Simulation summary

K2 Sn1 Sr1 Te4 (space group #121) by DFT-r2SCAN (remark: doubtful) -> static relative permittivity 10.4